Calculated properties

r2SCAN+rVV10//rev-vdW-DF2 gives adsorbed H atom on H-precovered Rh(211), precoverage 11.2 × 10¹⁴ cm⁻² (1.78 nm² surface supercell) (remark: the same calculation in rev-vdW-DF2 missed its lab check on clean surfaces; the slab's lower magnetic state isn't used; the clean surface's cell may differ in width) a change in adsorption energy from the clean surface (positive if weaker) of 0.11 eV.

r2SCAN on HSE06 geometries predicts that Be on Ga's site next to a vacancy of N in wurtzite GaN [P63mc] (charge +1, spin 1/2, about C3v symmetry, nucleus: Be with 3 N at 1.71 Å, part of the defect, 3.71 Å from the atom with the most spin) (remark: this charge is never the stable one) has an isotropic ⁹Be hyperfine coupling a of 0.52 MHz, an axial ⁹Be hyperfine coupling b (A∥ = a + 2b) of -0.26 MHz, a quadrupole coupling eQVzz/h of ⁹Be of 2.07 MHz and a net spin on the atom (in its Voronoi cell) of 0.027 electrons.

HSE06 predicts that an interstitial Al atom (Al(i)) in Zn3MgSe4 [P-43m] (alloy with an ordered atomic arrangement) (remark: the guest may have taken a host atom's site) has a distance from the Al atom to its nearest neighbour, Zn (charge +1) of 2.44 Å.

ωB97M-V//ωB97X-D3(BJ) predicts that gaseous Ge(Me-amd)2 (name: bis(N,N'-dimethylacetamidinato)germanium) (remark: not checked against measurements) has a vertical ionization energy of 7.17 eV and an adiabatic ionization energy of 6.38 eV.

r2SCAN predicts that C on Si's site with added H near the interface of nitrided SiO2 on 4H-SiC(11-20) (depth 2.3 Å in 4H-SiC, interface 1) (remark: one site in one model; the passivant doesn't stay bonded at the defect; this method missed its lab check) has a N-H bond length (charge state +1) of 1.013 Å, a harmonic N-H stretch wavenumber (charge state +1) of 3539 cm-1, an anharmonic N-H stretch wavenumber (charge state +1) of 3394 cm-1, a harmonic N-D stretch wavenumber (charge state +1) of 2586 cm-1 and an anharmonic N-D stretch wavenumber (charge state +1) of 2508 cm-1.

PBEsol gives oxygen-deficient La-doped rutile TiO2 (2 Ti-site La and 1 O vacancy in 8 f.u.) ((101) film strained to lattice-match MoO2, minimum-energy configuration among those sampled, P1 space group) (remark: not checked against measurements; the rutile cell is probably only metastable; the rutile cell is partly reconstructed; for one orientation of the dopants; the film keeps a shear from its dopants' order) a strain imposed on the film's plane through the basal lattice constant (positive if tensile) of -4.26 % and a strain imposed on the film's plane through lattice constant c (positive if tensile) of -7.90 %.

r2SCAN+rVV10 gives a P atom (bonded to 3 O and C) of intact adsorbed BuPO3H2 on hydroxylated anatase TiO2(001), with 4.7 terminal OH per nm² (coverage 0.78 per nm²) (remark: the real surface's full reconstruction is left out) a shortest bond length P-O of 1.52 Å, a longest bond length P-O of 1.57 Å, a bond length P-C of 1.78 Å and a height above the adsorbate-free surface's top heavy atom of 1.6 Å.

ωB97M-V//ωB97X-D3(BJ) gives the insertion reaction B(CH3)3 + SiF2 → CH3B(CH3)SiF2CH3 in the gas phase a reaction enthalpy at 298 K of -103.0 kJ/mol, a Gibbs energy of reaction at 100 °C and 1 bar of -46.8 kJ/mol, a Gibbs energy of reaction at 200 °C and 1 bar of -31.9 kJ/mol, a Gibbs energy of reaction at 300 °C and 1 bar of -17.3 kJ/mol and a Gibbs energy of reaction at 400 °C and 1 bar of -3.0 kJ/mol.

r2SCAN-D4//ωB97X-D3(BJ) gives the product complex of the gas-phase silylation Ru(CH2CHCH2)2(cod) + SiH4 → Ru(CH2CHCH2)(SiH3)(cod) + CH3CHCH2 (singlet; cod: 1,5-cyclooctadiene) (remark: not checked against measurements) an enthalpy at 298 K relative to the separated reactants of -22.8 kJ/mol.

rev-vdW-DF2 gives the reaction Sc(MeCp)3* → Sc(cyclo[C(CH2)CHCHCHCH])(MeCp)2* + H* on Al/Sc-terminated Al3Sc(111) precovered with 2.5 CH3CH(CH2)CH3 per nm² (2.03 nm² surface supercell) (remark: the surface itself rearranges; the layer rearranges into a higher form than its reference, and a lower one may exist) a C-H distance in the transition state (breaking bond) of 1.73 Å, a magnitude of the transition state's imaginary frequency (rigid slab) of 1036 cm-1, a net Bader charge on the adsorbate in the transition state of -1.02 e and a zero-point correction to the forward barrier of -0.22 eV.

PBEsol on HSE06 geometries gives a Mg–Sc defect pair (MgSi–ScSi) in 4H-SiC [P6_3mc] (4H polytype, charge 0, spin 3/2, on the hexagonal site of Si and the quasi-cubic site of Si, about Cs symmetry, nucleus: Si with 4 C at 1.85 to 1.89 Å, 3.49 Å from the atom with the most spin, mean of 2 alike) (remark: the ground state is unsure; the isotropic part lacks core polarization) an isotropic ²⁹Si hyperfine coupling a of 5.45 MHz and an axial ²⁹Si hyperfine coupling b (A∥ = a + 2b) of -0.44 MHz.

HSE06 on r2SCAN geometries predicts that an O atom (bonded to 2 In and 2 Ga at 1.86 to 2.32 Å) in amorphous indium gallium oxide with an atomic In:Ga ratio of 1:2 (pristine, quenched model 5) (remark: such values missed their lab check; a learned potential made the glass) has a quadrupole coupling C_Q of ¹⁷O of 2.18 MHz.

ωB97M-V/SMD//B3LYP-D4 predicts that the first transition state in WO3 etching by aqueous HF with H3O⁺, modeled as W-O bond breaking in the WO2(OH)-OWO2OH cluster (3 further explicit waters, etchant at 1 mol/L, its parts already together, a path on which the metal first binds the new group; at this point: W-F forms and H transfer) has a W-O Wiberg bond order (bond to the leaving group) of 1.03.

collision-limit rate theory on PBE0-D3(BJ)//ωB97X-D3(BJ) predicts that the metathesis reaction HfH3Cl + SiH4 → HfH4 + SiH3Cl in the gas phase (remark: not checked against measurements; no saddle was found, and the real rate may be far lower) has a log10 of an upper bound on the rate constant in cm³ molecule⁻¹ s⁻¹ (100 °C, high-pressure limit) of -28.9, a log10 of an upper bound on the rate constant in cm³ molecule⁻¹ s⁻¹ (200 °C, high-pressure limit) of -24.7, a log10 of an upper bound on the rate constant in cm³ molecule⁻¹ s⁻¹ (300 °C, high-pressure limit) of -22.0 and a log10 of an upper bound on the rate constant in cm³ molecule⁻¹ s⁻¹ (400 °C, high-pressure limit) of -20.1.

r2SCAN-D4/SMD//B3LYP-D4 predicts that the aqueous-phase oxidation of the silicon–germanium bond in Si(GeH3)2(OH)-GeH3 (a model cluster for SiGe) using H2O2 as the oxidant along with NH3 (1 mol dm⁻³ preassociated etchant, 3 further water molecules treated explicitly, oxidation in more than one elementary step) (remark: this method missed its lab check; ωB97M-V's barriers for Ge and SiGe are far above those from measured etch rates) has a Gibbs energy barrier at 25 °C (largest rise from the reactants or any minimum reached first) of 61.4 kJ/mol and a log10 of the Eyring rate per bond in s⁻¹ (25 °C, 1 mol/L of preassociated etchant) of 2.0.

HSE06 gives Cd on Zr's site in monoclinic ZrO2 [P21/c] (net spin 1 μB at charge -1 and 0 μB at charge -2) (remark: one charge is never the lowest (negative U); such energies were too low in their lab check) a vertical emission energy if radiative (electron capture at charge -1) of 2.89 eV and a vertical photoionization energy (electron release from charge -2) of 5.17 eV.

PBEsol predicts that the band of the O-H stretch of hydrogen-bonded OH bonded to Si (the lower in wavenumber of 2 such; one mode per cell) at the reacting site after the step Hf-O-H* + ZnEt2 → Hf-O-ZnEt* + C2H6 (earlier: HfCl4 binds at O-H and loses Cl as HCl, then H2O replaces the grafted group's Cl with OH, releasing HCl (three times)) on α-cristobalite SiO2(101) with a single-silanol density of 4.9 nm⁻² (1.6 nm² supercell) (remark: another conformer than in r2SCAN+rVV10; the product may have lower forms) has a mean length of the stretching bonds of 1.021 Å.

r2SCAN predicts that Ni on the Ir site (NiIr) in IrSi [Pnma] (Δμ_i ≤ 0 and vacancy E_f ≥ 0 as the only bounds on the rich limits, no limits from other compounds) (remark: not checked against measurements) has a solution energy (Ir-rich, Ni from bulk Ni) of 0.18 eV and a solution energy (Si-rich, Ni from bulk Ni) of -1.28 eV.

HSE06 on r2SCAN geometries predicts that an O atom (bonded to 1 Ga and 2 Zn; 2.56 Å from the defect) at an O vacancy holding one H (charge -1; as H on metal; the missing O was bonded to 1 Ga and 3 Zn; nearest metals Ga at 1.7 Å, Zn at 1.8 Å, Zn at 2.3 Å, Zn at 2.6 Å and Zn at 3.1 Å) in amorphous gallium zinc oxide with an atomic Ga:Zn ratio of 1:5 (remark: such values missed their lab check; a learned potential made the glass; it may ionize in a larger cell; metals trap two of the electrons, and in HSE06 such forms are almost never as stable as charge +1) has a quadrupole coupling C_Q of ¹⁷O of 4.53 MHz.

r2SCAN predicts that an interstitial Ag atom (Ag(i)) in ζ-Nb2O5 has a distance from the Ag atom to its nearest neighbour, O (charge +5) of 1.95 Å, a distance from the Ag atom to its nearest neighbour, O (charge +4) of 1.98 Å, a distance from the Ag atom to its nearest neighbour, O (charge +2) of 2.03 Å and a distance from the Ag atom to its nearest neighbour, O (charge +1) of 2.07 Å.

DLPNO-CCSD(T)/CBS//B3LYP-D4 plus ωB97M-V/SMD solvation with no outer waters and a literature proton hydration energy predicts that [Co(HSO4)(H2O)5]2+ = [Co(SO4)(H2O)5]+ + H+ (aqueous) (ligand, in any protonation state: sulfate) (remark: the same calculation in ωB97M-V/SMD missed its lab check; the method's mean absolute error on like measurements is 4.4 log units) has a pKa at 25 °C of -10.8.

r2SCAN ΔSCF predicts that the nearest metal to an H on metal at an O vacancy holding one H (charge -1; with two electrons trapped on metals) in amorphous indium zinc oxide with an atomic In:Zn ratio of 5:1 (remark: not checked against measurements; a learned potential made the glass; most sites may ionize in a larger cell; some sites aren't minima in HSE06; most sites are probably less stable than at charge +1) has a scatter (1σ) of the core-level In 3d binding-energy shift (over 11 sites where that is In) of 0.29 eV.

r2SCAN-D4//ωB97X-D3(BJ) predicts that the gas-phase conversion of MoO(NH2)2Cl2 to MoO(NH2)3Cl via protonolysis by NH3 with release of HCl (remark: the same calculation in ωB97M-V missed its lab check on transition metals' reaction enthalpies) has a reaction enthalpy at 298 K of 42.8 kJ/mol.

PBE0-D3(BJ)/SMD//B3LYP-D4 predicts that Ge–Si bond cleavage in Ge(OH)3-SiH3 (a cluster model of SiGe) by HF together with H3O⁺ in aqueous solution (extra explicit H2O: 3, etchant: 1 mol/L, preassociated, mechanism: associative) (remark: this method missed its lab check; ωB97M-V's barriers for Ge and SiGe are far above those from measured etch rates) has a Gibbs energy barrier at 25 °C (largest rise from the reactants or any minimum reached first, even off the path) of 188.3 kJ/mol and a log10 of the Eyring rate per bond in s⁻¹ (25 °C, 1 mol/L of preassociated etchant) of -20.2.

r2SCAN predicts that an In atom (bonded to 6 O; 3.25 Å from the defect) at an O vacancy with one H 2.8 Å away (charge -1; as H on metal; the missing O was bonded to 3 In; the metals nearest to the vacant site are In at 1.6 Å, In at 1.8 Å, In at 2.3 Å, In at 3.2 Å and Ga at 3.6 Å) in amorphous indium gallium zinc oxide with an atomic ratio of In:Ga:Zn = 3:1:1 (remark: not checked against measurements; a learned potential made the glass; it may ionize in a larger cell; metals trap two of the electrons, and in HSE06 such forms are almost never as stable as charge +1; without the cell's charged background, about 0.2 eV higher per unit of positive charge; with the core hole its sign may differ) has an initial-state In 1s binding-energy shift (relative to its element's mean in the defect-free film) of -0.17 eV and an initial-state In 1s binding-energy shift (relative to the same atom without the defect) of -0.03 eV.

LAK on r2SCAN geometries gives a Ga atom (bonded to 4 O; 3.11 Å from the defect) at interstitial H (charge +1; as a hydroxyl; nearest metals Ga at 2.3 Å, Ga at 2.4 Å, Zn at 2.5 Å, Zn at 2.9 Å and Ga at 3.1 Å) in amorphous indium gallium zinc oxide with an atomic ratio of In:Ga:Zn = 1:3:2 (remark: such values missed their lab check; a learned potential made the glass; includes a lasting rearrangement of the glass) a quadrupole coupling C_Q of ⁷¹Ga of 11.1 MHz.

r2SCAN ΔSCF on r2SCAN+rVV10 geometries predicts that a C atom (bonded to 2 H, C and Zn; one of 2 alike) of intact adsorbed ZnEt2 on non-crystalline InGaZnO4 carrying 6.9 OH per nm² of surface (surface concentration Γ = 0.43 nm⁻²) (remark: not checked against measurements; one small patch, and a learned potential made the glass; the surface is metastable, as it has a lower form) has a core-level C 1s binding-energy shift (relative to C bonded to 2 H, C and Zn in gaseous ZnEt2) of -1.24 eV, an initial-state part of the C 1s shift (relative to C bonded to 2 H, C and Zn in gaseous ZnEt2) of -0.14 eV and a final-state (screening) part of the C 1s shift (relative to C bonded to 2 H, C and Zn in gaseous ZnEt2) of -1.10 eV.

RPBE on r2SCAN geometries predicts that vacancy-mediated K diffusion in TiSi2 [Cmcm] (on the Si site, paired with a V_Si, axes a < c < b) (remark: not checked against measurements; activation energies built on it missed their lab check) has a migration barrier (along [100]) of 1.91 eV, a upper bound on the migration barrier (within the (010) plane) of 1.97 eV, a upper bound on the migration barrier (in all three dimensions) of 3.20 eV and a top of the highest hop in which the guest moves (above the lowest guest-vacancy pair) of 1.91 eV.

HSE06 predicts that Co on the Mg site (CoMg) in MgO (charge -1, spin 1, about Oh symmetry, nucleus: Mg with 6 O at 2.01 to 2.11 Å, 4.22 Å from the atom with the most spin, mean of 6 alike) (remark: the isotropic part lacks core polarization) has an isotropic ²⁵Mg hyperfine coupling a of -1.00 MHz and an axial ²⁵Mg hyperfine coupling b (A∥ = a + 2b) of -0.12 MHz.

r2SCAN-D4/SMD//B3LYP-D4 gives Si–O bond rupture in the Si(OH)3-OSi(NH2)3 cluster model of silicon oxynitride on acid hydrolysis by H3O⁺ in aqueous medium (microsolvated by 3 extra waters, 1 mol/L etchant, associative route) (remark: this method missed its lab check) a Gibbs energy barrier at 25 °C (largest rise from the reactants or any minimum reached first) of 96.7 kJ/mol and a log10 of the Eyring rate per bond in s⁻¹ (25 °C, 1 mol/L of etchant) of -4.1.

ωB97M-V//ωB97X-D3(BJ) predicts that the gas-phase conversion of RhF6 to Rh(PH2)F5 via protonolysis by PH3 with release of HF (remark: this method missed its lab check on transition metals' reaction enthalpies; a species has a lower, rearranged form; a species is a high-lying quartet, not what would really form) has a reaction enthalpy at 298 K of -208.0 kJ/mol, a Gibbs energy of reaction at 100 °C and 1 bar of -218.6 kJ/mol, a Gibbs energy of reaction at 200 °C and 1 bar of -221.3 kJ/mol, a Gibbs energy of reaction at 300 °C and 1 bar of -224.3 kJ/mol and a Gibbs energy of reaction at 400 °C and 1 bar of -227.3 kJ/mol.

transition-state theory with Eckart tunneling on r2SCAN-D4//ωB97X-D3(BJ) gives the gas-phase addition MoO2(acac)2 + BH3 → MoH(O)(BH2O)(acac)2 (acac: acetylacetonate) (remark: not checked against measurements; overstated, as the saddle lies below the reactants; may be far slower at low pressure) a log10 of the rate constant in cm³ molecule⁻¹ s⁻¹ (100 °C, high-pressure limit) of -9.2, a log10 of the rate constant in cm³ molecule⁻¹ s⁻¹ (200 °C, high-pressure limit) of -9.5, a log10 of the rate constant in cm³ molecule⁻¹ s⁻¹ (300 °C, high-pressure limit) of -10.0 and a log10 of the rate constant in cm³ molecule⁻¹ s⁻¹ (400 °C, high-pressure limit) of -10.5.